## BaSi2O5 (space group Pmn21), ion: Pb2+
r2SCAN with spin-orbit coupling, ΔSCF results
Pb²⁺ Stokes shift: 1.58 eV